First-principles data

When AlCu2Li in Fm-3m, no. 225 is calculated with r2SCAN (remark: doubtful: it includes the strain energy of another functional's geometry), the formation energy is -0.2 eV/atom.
We ran PBEsol on LiSbTe2 in R-3m, no. 166 and found that its formation energy is -0.4 eV/atom.
We ran PBEsol on orthorhombic OsB2 and found that its formation energy is -0.2 eV/atom.
When Nb2VCN2 in P-6m2, no. 187 is calculated with r2SCAN, the formation energy is -0.9 eV/atom.
We ran PET-OMAD-S (machine-learned potential) on CdMgTe2 in Cm, no. 8 and found that its formation energy is -0.6 eV/atom.
We ran SevenNet-l3i5 (machine-learned potential) on AlMoWTi in F-43m, no. 216 and found that its formation energy is -0.2 eV/atom.
We ran MS2 on BiMgHg in P4/nmm, no. 129 and found that its formation energy is -0.1 eV/atom.
We ran PET-MAD-S 1.6 (machine-learned potential) on MoWN2 in Imm2, no. 44 and found that its formation energy is -0.3 eV/atom.